Simulation summary

Nb4C2SnS [P-6m2, no. 187] by DFT-PBEsol => compression modulus 191 GPa
SnIrBaO6 [P312, no. 149] by DFT-HSE06 (remark: not the ground state) => magnetic moment 0.33 Bohr magnetons per atom
PtPdIr8 [P4/m, no. 83] by DFT-PBEsol => v_L (polycrystal) 5.369 km/s, speed of sound (shear waves, polycrystal) 3.038 km/s, Θ_D (elastic) 415.7 K
Ti2PtSi2 [Immm] by PET-OMat-S (machine-learned potential) (remark: without LO-TO splitting) => highest optical phonon frequency at Γ 507 cm^-1
Zn4AsPN6 [Cm, no. 8] by DFT-HSE06 => calculated electronic band gap 3.53 eV
Mo5Pt [Cmmm] by DFT-PBEsol => average volume per atom 15.3 Å3/atom
YScB4 [Pmma], 2 + 2 superlattice by DFT-r2SCAN => ΔH_f -0.75 eV atom⁻¹
InGa3P3As [R3m], on the lattice of InGa3P3Sb by HSE12s => calculated direct gap E_g,dir 0.790 eV
PtCo3Sc2 [R-3m, no. 166] by PBEsol+DMFT => largest local d moment surviving at long times in the paramagnet 0.455 μB, maximum short-time (τ = 0) d-shell moment 1.506 μB, quasi-particle mass in units of the bare band mass 1.649
Zn3BeTe4 [P-43m, no. 215] by PET-OMAD-S+D3(BJ) (machine-learned potential) => excess enthalpy over a mechanical mixture of F-43m ZnTe and F-43m BeTe 8.786 meV/atom
Nb2CrCN2 [Immm, no. 71] by PBEsol+DMFT => largest local d moment surviving at long times in the paramagnet 2.225 μB, maximum short-time (τ = 0) d-shell moment 2.702 μB
Al2SrS2Se2 [Cccm, no. 66] by PET-MAD-S 1.6+D3(BJ) (machine-learned potential) (remark: without LO-TO splitting) => highest optical phonon frequency at Γ 499 cm^-1
AlInSc2N4 [P2/m, no. 10] by N12 => Θ_D (elastic) 723.2 K
Ir7Nb [Fm-3m, no. 225] by GFN1-xTB (tight binding) => average volume per atom 15.0 Å3/atom
AuRb3Cl2 [Immm, no. 71] by DFT-PBEsol => minimum optical phonon frequency ω_min at the Γ point (imaginary modes negative) 39.19 cm^-1, mean electronic dielectric constant ε_∞ 2.859, long-wavelength index of refraction (isotropic average) 1.691
SnCu2 [P4/nmm, no. 129] by DFT-PBEsol => average volume per atom 15.4 Å3/atom